WMoO6 [Cmcm], -1.5% biaxial strain in the (001) plane
functional: DFT (PBEsol)
calculated direct band gap: 0.347 eV

LiO4RbS [P63, No. 173]
functional: HSE06@PBE
calculated direct band gap: 7.124 eV